First-principles data

With r2SCAN+U, we obtain for Be6Fe2O9 in No. 8 a density of 3.74 g cm⁻³ and a decomposition energy (negative if stable) of 175 meV per atom. With r2SCAN+rVV10, we obtain for SrThAs2 in No. 166 a density of 6.65 g cm⁻³, a decomposition energy (negative if stable) of -88 meV per atom and an atomisation energy per atom of 5.22 eV/atom. With r²SCAN, we obtain for BaAl2SiTe6 in No. 1 a density of 4.72 g cm⁻³, a decomposition energy (negative if stable) of 35 meV per atom and an atomisation energy per atom of 3.50 eV/atom. Calculations on Li4PtCdGe2 in No. 160 with r²SCAN yield a density of 6.67 g cm⁻³ and a decomposition energy (negative if stable) of 21 meV per atom. With r2SCAN+D4, we obtain for AgBiOS in No. 129 a density of 8.60 g cm⁻³ and a decomposition energy (negative if stable) of 1 meV per atom. Calculations on RbAlGe2O6 in P1 with r2SCAN+rVV10 yield a density of 3.64 g cm⁻³, a decomposition energy (negative if stable) of 63 meV per atom and an atomisation energy per atom of 5.24 eV/atom. With GGA-PBEsol, we obtain for Ac3Pt4Ge4 in No. 12 a density of 11.96 g cm⁻³ and a DOS at EF of 0.68 per eV per atom. Calculations on Au3Ga in No. 194 with r²SCAN yield a density of 15.91 g cm⁻³, a decomposition energy (negative if stable) of 81 meV per atom, an atomisation energy per atom of 3.31 eV/atom and a DOS at EF of 0.34 per eV per atom.